Calculated properties

Task: estimate the PBE result for Sr$_2$ScSn$_2$ (Cmmm, no. 65).
Answer: ρ 4.61 g/cm³, energy relative to the most stable decomposition products 45 meV atom⁻¹, cohesion energy 3.35 eV atom⁻¹ and Fermi-level density of states 0.36 per eV per atom

Task: estimate the r2SCAN+rVV10 result for HfVGe (I4/mmm, no. 139).
Answer: ρ 10.26 g/cm³, energy relative to the most stable decomposition products 14 meV atom⁻¹, cohesion energy 5.93 eV atom⁻¹ and Fermi-level density of states 0.46 per eV per atom

Task: estimate the r2SCAN+rVV10 result for α-Ta5Si3 (I4/mcm).
Answer: ρ 13.08 g/cm³, energy relative to the most stable decomposition products -60 meV atom⁻¹, cohesion energy 7.70 eV atom⁻¹ and Fermi-level density of states 0.33 per eV per atom
When it is measured, the density is 13.06 g/cm³ (X-ray).

Q: What does r2SCAN give for AgTaO$_3$ (R-3c, no. 167)?
A: The ρ is 9.23 g/cm³, the energy relative to the most stable decomposition products is -1 meV atom⁻¹ and the cohesion energy is 6.10 eV atom⁻¹.
When AgTaO3 (perovskite type) is measured, the density is 9.244 g/cm³ (X-ray cell volume).

Q: What does r2SCAN give for BaSrPdAl (P3m1, no. 156)?
A: The ρ is 3.91 g/cm³, the energy relative to the most stable decomposition products is 60 meV atom⁻¹, the cohesion energy is 3.33 eV atom⁻¹ and the Fermi-level density of states is 0.78 per eV per atom.

Q: What does r2SCAN give for KAc$_2$Te$_3$ (P-3m1, no. 164)?
A: The ρ is 6.04 g/cm³, the cohesion energy is 4.22 eV atom⁻¹ and the Fermi-level density of states is 0.299 per eV per atom.

Task: estimate the r2SCAN+rVV10 result for NiPdIn$_2$ (Fm-3m, no. 225).
Answer: ρ 10.15 g/cm³, cohesion energy 3.99 eV atom⁻¹ and Fermi-level density of states 0.37 per eV per atom

Q: What does r2SCAN give for K$_2$SrTa$_2$O$_7$ (I4/mmm, no. 139)?
A: The ρ is 6.16 g/cm³, the energy relative to the most stable decomposition products is -44 meV atom⁻¹ and the cohesion energy is 6.28 eV atom⁻¹.